First-principles data

1. monoclinic ordered Al₀.₅In₀.₅GaO₃ (Cm, No. 8): DFT-LDA (remark: doubtful: it includes the strain energy of another functional's geometry) mixing enthalpy with respect to Cm InGaO₃ and Cm AlGaO₃ 38.02 meV per atom